Calculated properties

crystal	functional	remark	breaking C-N bond distance at the TS [angstrom]	transition-state imaginary-mode wavenumber with immobile slab atoms, sign dropped [cm⁻¹]	net charge on the adsorbate at the saddle point (Bader partitioning) [e]	ZPE correction to the forward barrier [eV]
formation of NH$_2$* and C* from CNH$_2$* on the Si/Ti termination of C54-TiSi$_2$(131) (cell axes ordered a < b < c)	rev-vdW-DF2	the surface itself rearranges	2.12	386	-2.20	-0.11
HCN_ads → CH_ads + N_ads on silicon-terminated tetragonal WSi$_2$(112)	rev-vdW-DF2	the surface itself rearranges	2.12	301	-2.75	-0.07
CH$_3$NH(ads) → CH$_3$(ads) + NH(ads) on NbSi$_2$(10$\bar{1}$2) with Si termination	rev-vdW-DF2	the surface itself rearranges	2.10	595	-0.96	-0.16
surface decomposition of CH$_2$N* to CH$_2$* + N* on the Al termination of Al$_3$Ta(110)	rev-vdW-DF2	-	2.00	519	-2.73	-0.11
the reaction CH3N(C)CH2C* → CH3NC* + CH2C* on Al/Co-terminated CoAl(110)	rev-vdW-DF2	-	2.21	332	-1.38	-0.14
CNH* dissociation to NH* and C* over Si-terminated tetragonal MoSi$_2$ (112)	rev-vdW-DF2	the barrier may be too low, as DFT didn't follow the whole path	2.18	160	-2.83	-0.09
CH$_3$N(CH$_2$)CH$_3$(ads) → N(CH$_3$)$_2$(ads) + CH$_2$(ads) on Al-terminated theta-CuAl$_2$(001)	rev-vdW-DF2	-	2.06	374	-1.32	-0.13
the reaction CH3C(CH2)(CH3)N* → CH3C(CH2)CH3* + N* on N-terminated ε-TaN(10-11)	rev-vdW-DF2	-	2.24	234	-1.41	-0.06
dissociation of CH$_2$N* into CH$_2$* and N* on the Si-terminated TiSi(210) surface (lattice parameters b < c < a)	rev-vdW-DF2	-	2.00	500	-1.88	-0.10
decomposition of surface-bound CH$_3$N to surface-bound CH$_3$ and nitrogen adatom on Ni(111)	rev-vdW-DF2	-	1.99	424	-0.68	-0.10
CH$_2$NH$_2$(ads) → CH$_2$(ads) + NH$_2$(ads) on TaSi$_2$(10$\bar{1}$2) with Si termination	rev-vdW-DF2	-	2.08	385	-0.87	-0.14
splitting of CH$_2$NH* into co-products CH$_2$* and NH* on the (111) face of iridium	rev-vdW-DF2	-	2.20	480	-0.49	-0.13
splitting of CH$_2$NH$_2$* into co-products CH$_2$* and NH$_2$* on the (111) face of rhodium	rev-vdW-DF2	-	2.19	455	-0.32	-0.21
reaction Mo((CH3)3CN)* → MoN* + CH3C(CH3)CH3* on Mo/N-terminated β-Mo2N(001)	rev-vdW-DF2	the barrier may be too low, as DFT didn't follow the whole path	2.10	318	-0.26	-0.10
CHNH$_2$* → NH$_2$* + CH* reaction on silicon-terminated IrSi(011) (axes b < a < c)	rev-vdW-DF2	-	2.14	281	-0.71	-0.10
CH$_3$CH(CH$_3$)NC(CH$_3$)NC(CH)CH$_3$* → CH$_3$CH(CH$_3$)NC(CH$_3$)N* + CH$_3$CCH* on Co/Si-terminated CoSi(100)	rev-vdW-DF2	-	2.15	295	-1.74	-0.08
surface reaction CH$_3$N_ads → CH$_3$_ads + N_ads on Al$_3$Sc(111), Al/Sc termination	rev-vdW-DF2	-	2.34	368	-2.08	-0.13
reaction CN* → C* + N* on Si-terminated PtSi(011) (axes b < a < c)	rev-vdW-DF2	the surface itself rearranges; a much lower path may exist	2.12	204	-3.00	-0.05
surface decomposition of CH$_3$C(CH)N* to CH$_3$CCH* + N* on the Si termination of Mo$_3$Si(110)	rev-vdW-DF2	-	2.00	310	-2.38	-0.10
splitting of CH$_3$CH(C)NC(CH$_3$)O* into co-products CH$_3$C(O)N* and CH$_3$CHC* on the (0001) face of cobalt	rev-vdW-DF2	-	1.98	376	-1.23	-0.11
the reaction CH3NH* → CH3* + NH* on Si-terminated Mo5Si3(110)	rev-vdW-DF2	-	2.09	662	-0.68	-0.15
CHNH$_2$* → NH$_2$* + CH* on HfSi(210) (Si-term., b < c < a)	rev-vdW-DF2	-	2.16	340	-1.48	-0.11
surface reaction HCN_ads → CH_ads + N_ads on NiSi(111), Ni/Si termination	rev-vdW-DF2	-	2.26	414	-2.79	-0.07
splitting of CH$_2$NH$_2$* into co-products CH$_2$* and NH$_2$* on the (111) face of molybdenum	rev-vdW-DF2	-	2.07	391	-0.73	-0.11
the reaction CNH2* → NH2* + C* on Si-terminated ZrSi2(021) (axes c < a < b)	rev-vdW-DF2	-	2.01	333	-2.34	-0.08
the reaction CH3N(CH)CH2* → CH3NCH2* + CH* on Al-terminated RuAl(100)	rev-vdW-DF2	-	2.36	246	-2.62	-0.11
splitting of CH$_3$NH* into co-products CH$_3$* and NH* on the (0001) face of ruthenium	rev-vdW-DF2	-	1.90	615	-0.45	-0.11
the reaction CN* → C* + N* on Cu(111)	rev-vdW-DF2	the surface itself rearranges	2.08	162	-1.68	-0.04
reaction CN* → C* + N* on Ru/Si-terminated CsCl-type RuSi(110)	rev-vdW-DF2	-	1.82	386	-2.55	-0.04
the reaction CH2CNCH2* → CH2N* + CH2C* on Al/Rh-terminated RhAl(110)	rev-vdW-DF2	-	2.12	297	-1.46	-0.09
the reaction CN* → C* + N* on Al-terminated γ-TiAl(110)	rev-vdW-DF2	-	1.96	480	-3.49	-0.07